Computed values

crystal, symmetry, functional, result
Ni6 Si5, "P21/m, No. 11", DFT (r2SCAN), stiffness matrix element C46 -4.3 GPa
Ge1 O3 Zn1, "C2/c, No. 15", DFT (r2SCAN), stiffness matrix element C11 195 GPa; stiffness matrix element C12 70.1 GPa; stiffness matrix element C13 73.0 GPa; stiffness matrix element C22 167 GPa; stiffness matrix element C23 105 GPa; stiffness matrix element C33 247 GPa
Rb2Y2NpSe6, C2/m, r2SCAN+rVV10, stiffness matrix element C44 16.2 GPa; stiffness matrix element C55 15.4 GPa; stiffness matrix element C66 25.6 GPa; stiffness matrix element C15 -6.7 GPa; stiffness matrix element C25 6.7 GPa; stiffness matrix element C35 -0.3 GPa
BaNi2(PO4)2, R-3, r2SCAN+U, stiffness matrix element C15 2.4 GPa
Ni(NO3)2·4H2O, "P-1, No. 2", r2SCAN+U+rVV10, stiffness matrix element C44 14.7 GPa; stiffness matrix element C55 17.5 GPa; stiffness matrix element C66 16.4 GPa; stiffness matrix element C14 -0.3 GPa; stiffness matrix element C15 -2.4 GPa; stiffness matrix element C16 2.1 GPa
B2 Ba2 Mg1 S6, "C2/m, No. 12", DFT (r2SCAN), stiffness matrix element C46 4.3 GPa
Co5 Rh1 Sc6, "Cmmm, No. 65", DFT (r2SCAN), stiffness matrix element C11 205 GPa; stiffness matrix element C12 60.9 GPa; stiffness matrix element C13 56.8 GPa; stiffness matrix element C22 206 GPa; stiffness matrix element C23 57.2 GPa; stiffness matrix element C33 200 GPa
Au1 Ir1 Se4, "P2/m, No. 10", DFT (r2SCAN), stiffness matrix element C46 -9.7 GPa
In1 Mg2 Nb1 O6, "R3, No. 146", DFT (r2SCAN), stiffness matrix element C15 -5.5 GPa
La1 Se2 Y1, "R-3m, No. 166", r2SCAN+rVV10, stiffness matrix element C11 129 GPa; stiffness matrix element C12 40.0 GPa; stiffness matrix element C13 72.6 GPa; stiffness matrix element C33 102 GPa; stiffness matrix element C44 66.4 GPa; stiffness matrix element C14 33.3 GPa
La2 O9 W2, "P-1, No. 2", DFT (r2SCAN), stiffness matrix element C11 220 GPa; stiffness matrix element C12 84.3 GPa; stiffness matrix element C13 73.1 GPa; stiffness matrix element C22 148 GPa; stiffness matrix element C23 67.1 GPa; stiffness matrix element C33 178 GPa
LaAuAl6, P4/mmm, DFT (r2SCAN), stiffness matrix element C11 133 GPa; stiffness matrix element C12 45.2 GPa; stiffness matrix element C13 69.1 GPa; stiffness matrix element C33 144 GPa; stiffness matrix element C44 56.4 GPa; stiffness matrix element C66 42.2 GPa
Ag1 F12 Rh2, "P-1, No. 2", r2SCAN+rVV10, stiffness matrix element C45 -4.1 GPa; stiffness matrix element C46 0.7 GPa; stiffness matrix element C56 -2.3 GPa
Ba2 O6 Sc1 V1, "Fm-3m, No. 225", DFT (r2SCAN), stiffness matrix element C11 290 GPa; stiffness matrix element C12 102 GPa; stiffness matrix element C44 110 GPa
Ni1 Pb3 Tm5, "P63/mcm, No. 193", DFT (r2SCAN), stiffness matrix element C11 133 GPa; stiffness matrix element C12 50.4 GPa; stiffness matrix element C13 38.9 GPa; stiffness matrix element C33 92.3 GPa; stiffness matrix element C44 37.2 GPa
In2 Ni1 Sr2, "C2/m, No. 12", DFT (r2SCAN), stiffness matrix element C46 3.1 GPa
Ni2 P3 Ti4, "Amm2, No. 38", DFT (r2SCAN), stiffness matrix element C11 285 GPa; stiffness matrix element C12 153 GPa; stiffness matrix element C13 121 GPa; stiffness matrix element C22 278 GPa; stiffness matrix element C23 119 GPa; stiffness matrix element C33 339 GPa
Cl10 K4 O1 W2, "I4/mmm, No. 139", r2SCAN+U+rVV10, stiffness matrix element C11 34.7 GPa; stiffness matrix element C12 8.5 GPa; stiffness matrix element C13 13.8 GPa; stiffness matrix element C33 39.7 GPa; stiffness matrix element C44 12.4 GPa; stiffness matrix element C66 6.7 GPa
Al15 Cu2 La5 Pt3, "I4mm, No. 107", DFT (r2SCAN), stiffness matrix element C11 158 GPa; stiffness matrix element C12 44.3 GPa; stiffness matrix element C13 69.3 GPa; stiffness matrix element C33 150 GPa; stiffness matrix element C44 57.9 GPa; stiffness matrix element C66 52.1 GPa
Cu1 Sc2 Si2, "C2/m, No. 12", DFT (r2SCAN), stiffness matrix element C46 5.3 GPa
O5 V2, "C2/m, No. 12", DFT (r2SCAN), stiffness matrix element C44 25.9 GPa; stiffness matrix element C55 35.0 GPa; stiffness matrix element C66 49.1 GPa; stiffness matrix element C15 8.7 GPa; stiffness matrix element C25 -3.1 GPa; stiffness matrix element C35 -3.4 GPa
La1 N1 O1 Sr1, "R3m, No. 160", DFT (r2SCAN), stiffness matrix element C11 190 GPa; stiffness matrix element C12 71.9 GPa; stiffness matrix element C13 60.5 GPa; stiffness matrix element C33 170 GPa; stiffness matrix element C44 47.3 GPa; stiffness matrix element C14 -9.0 GPa
Rh12 Si7 Y2, "P-3, No. 147", DFT (r2SCAN), stiffness matrix element C11 323 GPa; stiffness matrix element C12 153 GPa; stiffness matrix element C13 159 GPa; stiffness matrix element C33 275 GPa; stiffness matrix element C44 125 GPa; stiffness matrix element C14 -2.3 GPa
Ta1 Zn12, "I4/mmm, No. 139", DFT (r2SCAN), stiffness matrix element C11 223 GPa; stiffness matrix element C12 54.3 GPa; stiffness matrix element C13 80.4 GPa; stiffness matrix element C33 166 GPa; stiffness matrix element C44 68.8 GPa; stiffness matrix element C66 51.8 GPa
Ca3ZnN, Pm-3m, DFT (r2SCAN), stiffness matrix element C11 107 GPa; stiffness matrix element C12 23.6 GPa; stiffness matrix element C44 43.4 GPa
Mg1 Pt1 Sr1 Zn2, "Imm2, No. 44", DFT (r2SCAN), stiffness matrix element C44 30.4 GPa; stiffness matrix element C55 27.8 GPa; stiffness matrix element C66 24.4 GPa
Ir5GaAl4, P4/mmm, DFT (r2SCAN), stiffness matrix element C11 377 GPa; stiffness matrix element C12 188 GPa; stiffness matrix element C13 195 GPa; stiffness matrix element C33 358 GPa; stiffness matrix element C44 128 GPa; stiffness matrix element C66 131 GPa
Al1 B3 Co10, "Fm-3m, No. 225", DFT (r2SCAN), stiffness matrix element C11 305 GPa; stiffness matrix element C12 183 GPa; stiffness matrix element C44 101 GPa
As2 Ba1 Cu1 Mn1, "I-4m2, No. 119", DFT (r2SCAN), stiffness matrix element C11 117 GPa; stiffness matrix element C12 22.4 GPa; stiffness matrix element C13 43.9 GPa; stiffness matrix element C33 71.6 GPa; stiffness matrix element C44 31.8 GPa; stiffness matrix element C66 30.3 GPa
Nb2 Pd3 Se8, "Pbam, No. 55", DFT (r2SCAN), stiffness matrix element C11 28.0 GPa; stiffness matrix element C12 13.0 GPa; stiffness matrix element C13 9.4 GPa; stiffness matrix element C22 44.9 GPa; stiffness matrix element C23 11.9 GPa; stiffness matrix element C33 115 GPa
Pd5 Te1 Y1, "P4/mmm, No. 123", DFT (r2SCAN), stiffness matrix element C11 160 GPa; stiffness matrix element C12 105 GPa; stiffness matrix element C13 118 GPa; stiffness matrix element C33 150 GPa; stiffness matrix element C44 54.0 GPa; stiffness matrix element C66 43.6 GPa
Cu3 Si1, "Imm2, No. 44", DFT (r2SCAN), stiffness matrix element C11 220 GPa; stiffness matrix element C12 115 GPa; stiffness matrix element C13 135 GPa; stiffness matrix element C22 295 GPa; stiffness matrix element C23 113 GPa; stiffness matrix element C33 227 GPa